zinc-blende GaP (F-43m), F on P's site, neutral, F relaxed off the site, like an interstitial beside a vacancy | r2SCAN + T-matrix and Boltzmann transport (remark: this method missed its lab check) | defect concentration giving Δκ_L/κ_L,0 = −10% at 300 K: 1.6e+18 cm⁻³ | defect concentration giving Δκ_L/κ_L,0 = −50% at 300 K: 2.7e+19 cm⁻³
MgO, Gd atom occupying a Mg lattice site (GdMg), q = +1, without phonon-carrier scattering | r2SCAN + T-matrix and Boltzmann transport (remark: this method missed its lab check on dopants that give free carriers; the defect's scattering is probably a little low) | defect concentration giving Δκ_L/κ_L,0 = −10% at 300 K: 1.6e+19 cm⁻³ | defect concentration giving Δκ_L/κ_L,0 = −50% at 300 K: 2.4e+20 cm⁻³
4H-SiC, Na interstitial (Na_i), polytype 4H, defect charge +1, excl. free-carrier scattering, directional avg. | PBEsol (partly with r2SCAN force constants) + T-matrix and Boltzmann transport (remark: the same calculation in r2SCAN missed its lab check on dopants that give free carriers; the defect's scattering is probably a little low; from a small supercell, whose images affect the defect strongly) | defect concentration giving Δκ_L/κ_L,0 = −10% at 300 K: 1.5e+19 cm⁻³ | defect concentration giving Δκ_L/κ_L,0 = −50% at 300 K: 2.8e+20 cm⁻³
AlN, Se atom occupying a N lattice site (SeN), q = -1, without phonon-carrier scattering, orientational average | r2SCAN + T-matrix and Boltzmann transport (remark: this method missed its lab check on dopants that give free carriers; the defect's scattering is probably a little low) | defect concentration giving Δκ_L/κ_L,0 = −10% at 300 K: 2.5e+18 cm⁻³ | defect concentration giving Δκ_L/κ_L,0 = −50% at 300 K: 3.8e+19 cm⁻³